{"formula": "BaHgSn2", "sg": "Cmcm", "xc": "G0W0 from HSE06 with spin-orbit coupling", "inversion energy by G0W0 (negative if inverted) [eV]": 0.33, "margin of the class by G0W0 [eV]": 0.33}
{"formula": "Cl₂GeY₂", "sg": "R3̄m, No. 166", "xc": "G0W0 from HSE06 with spin-orbit coupling", "inversion energy by G0W0 (negative if inverted) [eV]": 1.33, "margin of the class by G0W0 [eV]": 1.33}
{"formula": "InScTe₃", "sg": "R3m, No. 160", "xc": "G0W0 from HSE06 with spin-orbit coupling", "inversion energy by G0W0 (negative if inverted) [eV]": 1.38}
{"formula": "CaNb2N3", "sg": "P63/mcm", "xc": "G0W0 from HSE06 with spin-orbit coupling", "inversion energy by G0W0 (negative if inverted) [eV]": -0.62, "margin of the class by G0W0 [eV]": 0.13}
{"formula": "skippenite (Bi₂Se₂Te)", "sg": "R3̄m, No. 166", "xc": "G0W0 from HSE06 with spin-orbit coupling", "inversion energy by G0W0 (negative if inverted) [eV]": 0.37, "margin of the class by G0W0 [eV]": 0.37}
{"formula": "Br₂GeY₂", "sg": "R3̄m, No. 166", "xc": "G0W0 from HSE06 with spin-orbit coupling", "inversion energy by G0W0 (negative if inverted) [eV]": 1.26, "margin of the class by G0W0 [eV]": 1.26}
{"formula": "BC8 Si", "xc": "G0W0 from HSE06 with spin-orbit coupling", "inversion energy by G0W0 (negative if inverted) [eV]": -0.16, "margin of the class by G0W0 [eV]": 0.04}
{"formula": "Ag₂HfTe₃", "sg": "C2/m, No. 12", "xc": "G0W0 from HSE06 with spin-orbit coupling", "inversion energy by G0W0 (negative if inverted) [eV]": 1.19, "margin of the class by G0W0 [eV]": 1.19}
{"formula": "rocksalt AsLa", "sg": "Fm3̄m, No. 225", "xc": "G0W0 from HSE06 with spin-orbit coupling", "inversion energy by G0W0 (negative if inverted) [eV]": 0.41, "margin of the class by G0W0 [eV]": 0.41}
{"formula": "OsPdSc₂", "sg": "Fm3̄m, No. 225", "xc": "G0W0 from HSE06 with spin-orbit coupling", "inversion energy by G0W0 (negative if inverted) [eV]": -0.31, "margin of the class by G0W0 [eV]": 0.31}
{"formula": "CdN₃Ta₂", "sg": "P6₃/mcm, No. 193", "xc": "G0W0 from HSE06 with spin-orbit coupling", "inversion energy by G0W0 (negative if inverted) [eV]": -0.45, "margin of the class by G0W0 [eV]": 0.38}
{"formula": "chalcopyrite CdSb₂Sn", "xc": "G0W0 from HSE06 with spin-orbit coupling", "inversion energy by G0W0 (negative if inverted) [eV]": -0.05, "margin of the class by G0W0 [eV]": 0.05}